Calculated properties

We ran r2SCAN+rVV10//rev-vdW-DF2 on AlHCl* ⟶ AlCl* + H* at the Al-terminated (110) facet of γ-phase TiAl (remark: this method puts whole depositions too far uphill; the slab's lower magnetic state isn't used) and found that its reaction energy (each species adsorbed separately) is -0.55 eV.
When the nearest metal to an H on metal at interstitial H (charge -1) in amorphous In-Zn-O with In:Zn = 2:1 is calculated with HSE06 on r2SCAN geometries (remark: such values missed their lab check, which had only other elements; a learned potential made the glass; some sites aren't minima in HSE06; most sites probably have a lower form), the size of the quadrupole coupling C_Q of ¹¹⁵In (mean over 4 sites where that is In) is 296 MHz, the size of the quadrupole coupling C_Q of ¹¹⁵In (lowest of 4 sites where that is In) is 240 MHz, the size of the quadrupole coupling C_Q of ¹¹⁵In (highest of 4 sites where that is In) is 397 MHz and the scatter (1σ) of the size of the quadrupole coupling C_Q of ¹¹⁵In (over 4 sites where that is In) is 70 MHz.
We ran harmonic transition-state theory on RPBE//rev-vdW-DF2 on the formation of Al(CH3CH(CH2)CH3)* and F* from Al(CH3CH(CH2)CH3)F* on the NiAl(110) surface terminated by aluminum and nickel and found that its log10 of the forward rate constant in s⁻¹ (200 °C) is 6.5, its log10 of the forward rate constant in s⁻¹ (300 °C) is 7.6, its log10 of the forward rate constant in s⁻¹ (400 °C) is 8.4 and its log10 of the backward rate constant in s⁻¹ (300 °C, per site at unit coverages) is 12.5.
We ran rev-vdW-DF2//r2SCAN+rVV10 on MoCl5 adsorbed on a full inhibitor layer of trimethoxy(propyl)silane (bound by Si(nPr)(OMe)3 + H* → SiC5H13O2* + CH4O; 2.8 per nm²) on OH-terminated amorphous SiO2 (4.1 OH nm⁻²) (1.45 nm² of surface per supercell) (remark: not checked against measurements; one patch of a glass that a learned potential made; the slab has a lower form) and found that its molecular adsorption energy (negative if bound) is -0.48 eV.